{"formula": "Sn₅OTe₄", "sg": "R3̄m, no. 166", "xc": "MACE-MPA-0 (machine-learned potential)", "formation energy per atom [eV/atom]": -0.4}
{"formula": "Ag₂HfS₂Se", "sg": "C2/m, no. 12", "xc": "HSE06", "theoretical lowest direct bandgap [eV]": 2.038}